Calculations on In2GaAlO6 in #187 (3 GPa) with SevenNet-l3i5 (machine-learned potential) (remark: without LO-TO splitting) yield a highest zone-center phonon of 691 cm-1.
With GGA-PBE, we obtain for Nb2AsP in #8 (-1.6% strain applied along the [100] axis) a longest distance from Nb to its first shell of neighbours of 2.644 Å and a mean transverse strain of 0.423 %.
With GGA-PBEsol, we obtain for La2RuAlO6 in #87 (+0.75% (001) biaxial strain) a magnetic moment of 0.1 μB/atom.
With r²SCAN, we obtain for HgCd5Te6 in #8 a density of 5.990 g/cm³, a mean distance to the nearest neighbour of 2.840 Å, a lattice constant a of 8.036 Å, a lattice constant b of 13.92 Å, a lattice constant c of 8.037 Å and a β of the conventional cell of 109.5 °.